Calculated properties

Within DFT-HSE06, O7Te3Tl2 in P-1 is found to have a calculated VBM–CBM gap of 3.53 eV.
Within r2SCAN+rVV10, CoNi2Sb4Ti in P4/mmm is found to have a heat of formation of -0.06 eV atom⁻¹.
Within r2SCAN+rVV10, MgSb2SiTe6 in P-1 is found to have a density ρ of 5.65 g/cc, an energy relative to the most stable decomposition products of 35 meV/atom, a cohesive energy (E_coh) of 3.00 eV atom⁻¹ and a N(EF) of 0.35 per eV per atom.
Within r2SCAN+U, NiO4W in P21212 is found to have a magnetic moment of 0.00 μB/atom.
AlInO4Sn in Pc was studied in r2SCAN+rVV10, where its average volume per atom equals 12.8 Å³/atom.
Within DFT-r2SCAN, Mn22GaB6 in Imm2 is found to have a largest local moment of 3.61 μ_B, a magnetisation μ0M of 0.38 T and a magnitude of the spin polarization at the Fermi level of 34 %.
the Sc2Te3(001) surface in Fddd was studied in r2SCAN+rVV10, where its VBM depth below vacuum equals 5.16 eV.
K5N3Si in P-62m was studied in DFT-r2SCAN, where its average volume per atom equals 22.3 Å³/atom.
Within DFT-r2SCAN, BeCN2 in I-4m2 is found to have a heat of formation of -0.54 eV atom⁻¹.
Within DFT-HSE06, LiCuS in F-43m is found to have a calculated VBM–CBM gap of 2.35 eV. When LiCuS (phase not stated) is measured, the optical gap is 2.5 eV (forbidden direct transition assumed, sputtered film, optical transmission and reflection).
LaAu2Pb2 in P4/nmm was studied in DFT-r2SCAN, where its magnetic moment equals 0.00 μB/atom.
GeMo9 in P4/n was studied in DFT-r2SCAN, where its heat of formation equals 0.00 eV atom⁻¹.
Within r2SCAN+DMFT at 600 K with a fixed double counting, paramagnetic, CrNd3SbTb3Te in P-6 (double counting: fixed, bands: r2scan, kelvin: 600) (remark: 4f levels left out; 4f moments left out) is found to have an Eg (DMFT, paramagnetic) of 0.0 eV, a ratio of the DMFT effective mass to the band mass of 1.24, a DMFT Sommerfeld coefficient per mole of formula units of 28.6 mJ/(mol K²), a maximum single-axis long-lived local moment of the paramagnetic phase from DMFT of 1.13 μ_B and a largest equal-time local moment along one axis in DMFT of 2.50 μ_B.
Within DFT-r2SCAN, the Fe2PdRu(111) surface in Fm-3m is found to have a surface energy σ of 2.37 J/m².
Within derived from r2SCAN and from the RPA on the volume (on r2SCAN's orbitals), Ca2(CN2)Cl2 in C2/m is found to have a contraction due to the RPA correction of 1.0 %.
Within a test of r2SCAN+U's magnetic order (no splitting calculated), F6ScV in Fm-3m (remark: not an altermagnet) is found to have a mean altermagnetic spin-splitting energy calculated with the HSE06 hybrid functional of 0.000 eV.